Computed values

* orthorhombic ZrSrSi₂ (Amm2), (001) in-plane biaxial strain of +0.5%: PET-OMat-S (machine-learned potential) volume 23.2 Å³ per atom
* rhombohedral TaHfCSi (R3m): r²SCAN near-Fermi-level density of states (DOS, window half-width ≈ 0.2 eV) 0.622 states/eV per atom, Fermi-surface average of v_F 4.184 10⁵ m/s